Computed values

According to hybrid DFT (HSE06), an interstitial F atom (F_i) in wurtzite gallium nitride (lowest-energy configuration for each charge state) (remark: not checked against measurements) has a lowest principal value of the force dipole tensor at defect charge q = +1, Fermi level at the top of the valence band (positive when it dilates the crystal) of 9.1 eV, a P2 (principal elastic dipole components ordered P1 ≤ P2 ≤ P3, positive = expansive), q = +1, EF = E_VBM of 11.1 eV and a largest principal value of the elastic dipole tensor in charge state +1 with the Fermi level at the VBM (positive for lattice expansion) of 22.9 eV.
According to r2SCAN+rVV10 on rev-vdW-DF2 geometries, an ordered monolayer of the phosphonic acid C10H6F17O3P (R-PO(OH)2 → RPO3* + H2, R = 1H,1H,2H,2H-perfluorodecyl) on bare Ru(0001) surface (Γ = 3.17 molecules nm⁻², 2/cell) (remark: this kind of calculation missed its lab check; such changes were mostly too negative) has a coating-induced work function change of 0.90 eV.
According to LAK + Landauer transport, the interface between bcc niobium (110) and fcc rhodium (111) (written bottom/top, 9:11 surface unit cells matched, mismatch strain up to 0.3%, each crystal twisted by 5° from the previous one (close-packed rows)) (remark: the same calculation in r2SCAN missed its lab check; an idealized interface) has an area-normalized resistance of 0.832 fΩ m², an average electron reflection coefficient, incident from the bottom Nb of 59.1 %, an average reflection probability R for electrons incident from the upper Rh side of 66.2 % and a Landauer conductance per unit cross-sectional area of 0.7532 ×10¹⁵ S/m².
At the HSE06-D3(BJ)//r2SCAN+rVV10 level, the reaction PH* → P* + H* (decomposition of an adsorbed fragment; the group's H moves to a surface Si atom that is bonded to its site) bridging neighbouring atoms of two dimers in one row (Si and Si) on clean Si(001)-(2×1) apart from the reaction site (cell cross-section 2.36 nm² parallel to the surface) (remark: not checked against measurements; the surface rearranged as it relaxed) shows a ΔE to the best-site product found of -1.17 eV.